AlNbZrC (P-3m1) was studied in BEEF-vdW, where its V/N equals 16 Å^3/atom.
Within LDA, YLa3Se6 (P3m1) is found to have a V/N of 28 Å^3/atom.